Task: estimate the r2SCAN result for CuAu-ordered GaAlAs2 in P-4m2.
Answer: unit-cell parameter a 4.013 Å, c-axis lattice parameter 5.669 Å, mass density 4.484 g cm⁻³, average nearest-neighbor distance 2.456 Å and mean bond length at the As site for 4-fold coordination 2.457 Å

Task: estimate the r2SCAN result for zirconium incorporated on the hafnium sublattice in Hf2SiAs3 in P-4m2, #115 (12.5% Zr).
Answer: unit-cell parameter a 3.646 Å, c-axis lattice parameter 8.178 Å, average distance from the impurity site to the 9 nearest atoms 2.814 Å and ΔV/V (per-atom volumes) 0.399 %

Q: What does PBEsol give for Bi2AlIn in P-4m2, #115?
A: The unit-cell parameter a is 4.609 Å and the c-axis lattice parameter is 6.571 Å.

Task: estimate the LDA result for IrTiO4 in Cmmm, #65.
Answer: unit-cell parameter a 6.352 Å, length of lattice vector b 6.383 Å, c-axis lattice parameter 3.037 Å, mass density 8.202 g cm⁻³, average nearest-neighbor distance 1.951 Å and minimum atomic pair distance r_min 1.949 Å